Calculated properties

Q: What does rev-vdW-DF2 give for the reaction CH2OH* → HCHO* + H* on Si-terminated C54-TiSi2(111)?
A: The O-H separation at the saddle point for the dissociating bond is 1.26 Å, the ν‡ (magnitude of the imaginary frequency, fixed slab) is 1183 1/cm, the net Bader charge on the adsorbate in the activated complex is -1.13 e and the zero-point energy contribution to the forward activation barrier is -0.17 eV.

Task: estimate the r2SCAN meta-GGA result for a Ga atom (bonded to 4 O; 3.03 Å from the defect) at interstitial H (charge -1; as a hydroxyl; nearest metals Ga at 2.4 Å, In at 2.5 Å, In at 2.6 Å, In at 2.8 Å and Ga at 3.0 Å) in low-density a-InGaZnO4 (ρ = 4.75 g/cm³) (remark: not checked against measurements; a learned potential made the glass; it may ionize in a larger cell; metals trap two of the electrons, and in HSE06 such forms are almost never as stable as charge +1; without the cell's charged background, about 0.2 eV higher per unit of positive charge; with the core hole its sign may differ).
Answer: initial-state ΔBE(Ga 1s) vs. the Ga mean in the defect-free film 0.02 eV and Ga 1s BE shift (initial state only, same atom, defective minus pristine) -0.09 eV

Q: What does r2SCAN on r2SCAN+rVV10 geometries give for a C atom (bonded to H and 2 C; one of 3 alike) of intact adsorbed MgCp2 on β-Si3N4(0001) with 6.0 NH2 and 6.0 NH per nm² (coverage 0.67 per nm²) (remark: partly dissociated, with a bond stretched by over 18%)?
A: The ground-state Bader charge of C is -0.08 e, the Bader charge on C in the core-hole state, including the charge of the hole is -1.26 e, the number of electrons gained by the adsorbate on core-hole formation from Bader analysis, which overestimates the charge transfer is 0.09 and the difference between the highest and lowest initial-state C 1s shifts of like atoms is 0.26 eV.

Q: What does PBEsol on r2SCAN+rVV10 geometries give for an unsupported 8-cation-layer Hf0.5Zr0.5O2 (-101) slab cleaved from the monoclinic P21/c phase (Hf and Zr in alternate planes, with 3 × (O added as a peroxide) on each face per 35 Å² cell) (remark: not checked against measurements)?
A: The surface energy γ (mean of both faces, relative to the crystal and free O2 at 0 K) is 1.91 J m-2, the formation energy relative to monoclinic P21/c bulk and gas-phase O2 at 0 K is 520.7 meV per cation, the chemisorption energy per O from O2 as a peroxo species on the bare film (negative when favoured) is 0.366 eV and the absolute electrostatic potential energy difference between the vacuum regions on either side of the slab is 0.00 eV.

Q: What does scalar-relativistic ωB97M-V give for an isolated neutral Sc–Os atom pair (lowest electronic state found, head-on collision, by centre-of-mass energy) (remark: not checked against measurements)?
A: The r_min at 300 eV is 0.842 Å, the r_min at 1000 eV is 0.624 Å and the r_min at 3000 eV is 0.4449 Å.

Q: What does r2SCAN molecular dynamics give for the recoil ejection of Cl from the surface of (100) silicon substrate, originally bare with buckled dimers in a p(2×2) pattern, that has taken up 3.4 × 10¹⁴ HCl/cm² (kick along the outward normal to the Cl atom, which has 1 Cl-Si bond to the surface and is outermost, 1.18 nm² cell at 0 K, one trajectory after a recoil of 5.032 eV)?
A: The net upward shift of the chlorine atom 10.18 fs into the trajectory is 0.51 Å, the net upward shift of the chlorine atom 22.54 fs into the trajectory is 1.04 Å, the net upward shift of the chlorine atom 37.94 fs into the trajectory is 1.57 Å, the net upward shift of the chlorine atom 55.54 fs into the trajectory is 2.02 Å, the net upward shift of the chlorine atom 79.74 fs into the trajectory is 2.52 Å and the net upward shift of the chlorine atom 108.34 fs into the trajectory is 3.00 Å.

Task: estimate the rev-vdW-DF2 on r2SCAN+rVV10 geometries result for a single Al atom adsorbed on a free-standing 1H-MoS2 monolayer containing one substitutional Nb at one Mo site (remark: the same calculation in r2SCAN+rVV10 missed its lab check).
Answer: E_bind at the most favourable binding site, free-atom reference, positive when bound 3.45 eV, energy at the top of the pass-through barrier, relative to the atom far from the sheet 1.74 eV, energy at the most stable site relative to an adatom on the pristine sheet -1.95 eV and energy relative to an adatom on the pristine sheet at the transition state for passing through 3.23 eV

Task: estimate the rev-vdW-DF2 result for the reaction Ir(Me-amd)* → Ir(CH3NC(CH3)NCH2)* + H* on Ir(111) (Me-amd: N,N'-dimethylacetamidinate) (remark: this method missed its lab check).
Answer: activation energy from the adsorbed reactant 0.82 eV

Task: estimate the CCSD(T)//ωB97X-D3(BJ) result for the process CF3OH(g) + e⁻ → CF3O(g) + H⁺(g) + 2e⁻ (parent molecule: trifluoromethanol).
Answer: E_th (thermochemical, 0 K) 18.67 eV

Q: What does optB88-vdW//rev-vdW-DF2 give for the reaction cyclo[CH(O)CHCHCHCH]* → CHCHCHCHCHO* on Ru(0001) (remark: the same calculation in rev-vdW-DF2 missed its lab check)?
A: The activation energy from the adsorbed reactant is 0.69 eV.

Task: estimate the LC-ωPBE-D3(BJ)/SMD//B3LYP-D4 result for the aqueous cleavage of the Si-O bond of Si(OSiH3)2(CH3)-OSiH3 (a cluster model of a low-k organosilicate) by HF with acetic acid (3 further explicit waters, etchant at 1 mol/L, its parts already together, associative path) (remark: this method missed its lab check).
Answer: free energy of the pre-reaction complex with respect to the isolated reactants at 25 °C 29.4 kJ mol⁻¹, free energy of TS1 with respect to the isolated reactants at 25 °C (Si–F formation with 2 H transfers) 73.9 kJ mol⁻¹, Gibbs free energy at 25 °C of adduct intermediate Int1 referenced to the infinitely separated reactants 67.0 kJ mol⁻¹, Gibbs free energy of the second transition state (H transfer) relative to the separated reactants at 25 °C 69.2 kJ mol⁻¹, free energy of intermediate 2 (an adduct) with respect to the isolated reactants at 25 °C 52.6 kJ mol⁻¹ and G_rel of the product complex (25 °C, reference: infinitely separated reactants) 24.1 kJ mol⁻¹

Q: What does DFT (PBEsol) give for the point defect Fe_{Ga} in beta-Ga2O3 (octahedral Ga site, charge +2, 3 unpaired electrons)?
A: The nearest-neighbor Fe–O distance (2 O atoms) is 1.82 Å, the interatomic distance r(Fe–O) to the 3rd closest O atom is 1.85 Å, the interatomic distance r(Fe–O) to the 4th closest O atom is 1.91 Å and the distance from Fe to each of its 5th through 6th closest O neighbors is 1.95 Å.